First-principles data

hybrid DFT (HSE06) run on Mg5CdS6(10-1) surface [C2/m, monoclinic], outermost layer Mg5CdS6, subsurface Mg5CdS6, from the bulk band edges finished: conduction band minimum below the vacuum level = 2.6 eV
r2SCAN+rVV10 run on Sr2AlGeP [P21/m], (10-1) surface, ending in Ge over Sr, from the bulk band edges finished: conduction band minimum below the vacuum level = 2.7 eV
DFT (r2SCAN) run on Ba6SrZr(BO3)6(02-21) surface [R-3, rhombohedral], outermost layer B, subsurface O, from the bulk band edges finished: conduction band minimum below the vacuum level = 0.4 eV
DFT (r2SCAN) run on Gd2Zn(SO4)2(TeO3)2(001) surface [P-1, triclinic], outermost layer Gd, subsurface O, from the bulk band edges finished: conduction band minimum below the vacuum level = 3.1 eV
DFT (r2SCAN) run on PdO2(100) surface [Pnnm, orthorhombic], outermost layer O, subsurface Pd, from the bulk band edges finished: conduction band minimum below the vacuum level = 6.9 eV
hybrid DFT (HSE06) run on BaLaAuTe3(010) surface [Cmcm, orthorhombic], outermost layer Ba, subsurface 2 Te, from the bulk band edges finished: conduction band minimum below the vacuum level = 1.9 eV
hybrid DFT (HSE06) run on MgCd2Te3(33-1) surface [Cc, monoclinic], outermost layer MgCd2Te3, subsurface MgCd2Te3, from the bulk band edges finished: conduction band minimum below the vacuum level = 3.8 eV
DFT (r2SCAN) run on ferroelectric LiTaO3 [R3c], (10-10) surface, ending in O over LiTaO, from the bulk band edges finished: conduction band minimum below the vacuum level = 3.7 eV
hybrid DFT (HSE06) run on Zn2GeSiP4 [I-4], (101) surface, ending in Zn over P and Ge, from the bulk band edges finished: conduction band minimum below the vacuum level = 3.2 eV
hybrid DFT (HSE06) run on C6H5Br3Se(110) surface [C2/c, monoclinic], outermost layer H, subsurface H2Br2, from the bulk band edges finished: conduction band minimum below the vacuum level = 4.5 eV
r2SCAN+rVV10 run on UTe4Br5(001) surface [P-1, triclinic], outermost layer Br, subsurface Br and Br, from the bulk band edges finished: conduction band minimum below the vacuum level = 5.2 eV
hybrid DFT (HSE06) run on ternary skutterudite Rh2Ge3Se3 [R-3], (01-12) surface, ending in Se over Ge, from the bulk band edges finished: conduction band minimum below the vacuum level = 3.9 eV
hybrid DFT (HSE06) run on C6H6Cl2FeN2S2(201) surface [C2/c, monoclinic], outermost layer H, subsurface H, C, C (out of CCl), Cl (out of CCl), H, S, N and FeC2, from the bulk band edges finished: conduction band minimum below the vacuum level = 1.9 eV
DFT (r2SCAN) run on chalcopyrite MgGeAs2(101) surface, outermost layer a half-occupied layer of As, subsurface Mg, from the bulk band edges finished: conduction band minimum below the vacuum level = 3.4 eV
DFT (r2SCAN) run on SrZnPF(102) surface [P4/nmm, tetragonal], outermost layer ZnF, subsurface SrP, from the bulk band edges finished: conduction band minimum below the vacuum level = 2.6 eV
hybrid DFT (HSE06) run on La3NbO7(010) surface [Pnma, orthorhombic], outermost layer La, subsurface 2 O, from the bulk band edges finished: conduction band minimum below the vacuum level = -0.7 eV
hybrid DFT (HSE06) run on CaSb2O4(401) surface [C2/m, monoclinic], outermost layer Sb (out of CaSb), subsurface O (out of SbO2), O, SbO (out of SbO2), Ca (out of CaSb) and O, from the bulk band edges finished: conduction band minimum below the vacuum level = 1.7 eV
hybrid DFT (HSE06) run on luzonite-type In3GaAs4 [P-43m], (210) surface, ending in As over 2 In, from the bulk band edges finished: conduction band minimum below the vacuum level = 4.4 eV
hybrid DFT (HSE06) run on barium monoferrite (BaFe2S4) [I4/m, tetragonal], (100) surface, outermost layer S, subsurface S and BaFe2, from the bulk band edges finished: conduction band minimum below the vacuum level = 4.2 eV
DFT (r2SCAN) run on monoclinic AgSCN(11-1) surface, outermost layer S, subsurface AgC, from the bulk band edges finished: conduction band minimum below the vacuum level = 3.1 eV
hybrid DFT (HSE06) run on Sr2ZnO3(001) surface [Pnma, orthorhombic], outermost layer Zn, subsurface O, from the bulk band edges finished: conduction band minimum below the vacuum level = 1.5 eV
hybrid DFT (HSE06) run on AgSbO(SeO3)2(100) surface [Cmcm, orthorhombic], outermost layer Se, subsurface O, from the bulk band edges finished: conduction band minimum below the vacuum level = 2.6 eV
r2SCAN+rVV10 run on CuInSiTe4(001) surface [I-4, tetragonal], outermost layer 2 Te, subsurface CuIn, from the bulk band edges finished: conduction band minimum below the vacuum level = 3.9 eV
r2SCAN+rVV10 run on YAg3Te3 [R-3], (10-10) surface, ending in half a plane of YAg3Te3 over YAg3Te3, from the bulk band edges finished: conduction band minimum below the vacuum level = 3.5 eV